Simulation summary

At the DFT-r2SCAN level, a Zn atom (bonded to 4 O; 3.13 Å from the defect) at an O vacancy (charge 0; the missing O was bonded to 2 In and 2 Zn; nearest metals In at 1.7 Å, Zn at 2.3 Å, In at 2.5 Å, Zn at 2.6 Å and Zn at 3.1 Å) in amorphous In-Zn oxide (In:Zn = 1:3) (remark: not checked against measurements; a learned potential made the glass; it may ionize in a larger cell; includes a lasting rearrangement of the glass; with the core hole its sign may differ) shows an initial-state Zn 1s binding-energy shift (relative to its element's mean in the defect-free film) of -0.46 eV and an initial-state Zn 1s binding-energy shift (relative to the same atom without the defect) of -0.43 eV.

At the DFT-r2SCAN level, a Zn atom (bonded to 4 O; 3.86 Å from the defect) at an O vacancy holding one H (charge +1; as H on metal; the missing O was bonded to 1 Ga and 2 Zn; nearest metals Ga at 1.9 Å, Zn at 2.0 Å, Zn at 2.6 Å, Zn at 2.8 Å and Zn at 2.9 Å) in amorphous Ga-Zn-O with Ga:Zn = 1:5 (remark: not checked against measurements; a learned potential made the glass; includes a lasting rearrangement of the glass; without the cell's charged background, about 0.2 eV higher per unit of positive charge; with the core hole its sign may differ) shows an initial-state Zn 1s binding-energy shift (relative to its element's mean in the defect-free film) of -0.18 eV and an initial-state Zn 1s binding-energy shift (relative to the same atom without the defect) of 0.02 eV.